First-principles data

| compound | system | functional | remark | double acceptor level (-/2-) above E_v [eV] | double acceptor level (-/2-) below E_c [eV] | transition level (2+/0) above E_v [eV] | transition level (2+/0) below E_c [eV] | transition level (0/2-) above E_v [eV] | transition level (0/2-) below E_c [eV] |
|---|---|---|---|---|---|---|---|---|---|
| a-O-Hf (33.3 at.% Hf, balance O) | v_O, site-to-site average | hybrid DFT (HSE06) | this method failed its lab check; a learned potential made the glass | 4.84 | 0.78 | 4.33 | 1.29 | 4.90 | 0.71 |